Calculated properties

Q: What does DFT (PBEsol) give for neutral antisite aluminum on the antimony sublattice in AlFr<sub>2</sub>Sb<sub>2</sub> (C2/c, no. 15) (30-atom simulation cell) (remark: doubtful: it relaxed to a cell whose proportions differ from the given one's by over 8%)?
A: The electronic DOS in a window of about ±0.4 eV centered on the Fermi energy is 0.557 states/eV per atom.

Q: What does HSEsol+SOC give for Ca substituting for Li in LiRuO3 (R-3c) (1 in 8) (remark: doubtful: a missing or small moment may come from starting with too little spin, or none)?
A: The electronic DOS in a window of about ±0.4 eV centered on the Fermi energy is 0.269 states/eV per atom.